{"formula": "one N2 molecule on free-standing pristine graphene", "xc": "RPBE-D3(0) on r²SCAN+rVV10 geometries", "remark": "r2SCAN+rVV10 missed its lab check on the few such cases measured; bonds of the sheet break open; the gas bonds to the opening on its way, and may stay there; partly strain, at r2SCAN+rVV10's lattice constant", "energy relative to the free gas (at the transition state for passing through) [eV]": 7.67, "barrier to pass through the sheet from its physisorption well [eV]": 7.79}
{"formula": "one Ar atom on free-standing monolayer 1H-MoS2 with a vacancy of one Mo and three of its S neighbours (cut from the upper face)", "xc": "HSE06-D3(BJ) on r²SCAN+rVV10 geometries", "remark": "r2SCAN+rVV10 missed its lab check on the few such cases measured; the defect has reconstructed, with an atom moved to another site; partly strain, at r2SCAN+rVV10's lattice constant", "energy relative to the free gas (at the transition state for passing through) [eV]": 3.79, "barrier to pass through the sheet from its physisorption well on the upper side [eV]": 3.95, "barrier from its well within the opening to the highest point of its way through [eV]": 3.98}
{"formula": "one H2O molecule on free-standing monolayer h-BN with a triangular 16-atom hole (ten B and six N) whose 12 rim atoms are replaced by O", "case": "relaxed defect asymmetric between its two sides, one designated the upper", "xc": "HSE06-D3(BJ) on r²SCAN+rVV10 geometries", "remark": "r2SCAN+rVV10 missed its lab check on the few such cases measured; partly strain, at r2SCAN+rVV10's lattice constant; only a gas that has settled in a well meets a barrier", "energy relative to the free gas (at the transition state for passing through) [eV]": -0.264}
{"formula": "one Ne atom on free-standing graphene with a trivacancy", "xc": "r²SCAN+rVV10", "remark": "r2SCAN+rVV10 missed its lab check on the few such cases measured", "energy relative to the free gas (at the transition state for passing through) [eV]": 2.64, "adsorption energy (in its physisorption well, negative if bound) [eV]": -0.066}